With r2SCAN, we obtain for HgCdSeS (R3m) a phonon thermal conductivity κ<sub>ph</sub> in the direction where it is highest, from the Boltzmann equation with r2SCAN at 300 K of 1.33 W/(m K).